Within rev-vdW-DF2, HfCpCl2 adsorbed on Hf/N-terminated HfN(100) is found to have a d(Hf_ads–N_surf), shortest of 2.26 Å, a minimum Hf-Hf bond length between adsorbate and surface of 3.17 Å, a d(Cl_ads–Hf_surf), shortest of 2.57 Å, a max. Hf-C bond length (adsorbate) of 2.50 Å, a longest C-C bond length in the adsorbate of 1.44 Å and an intra-adsorbate Hf–Cl bond length of 2.53 Å.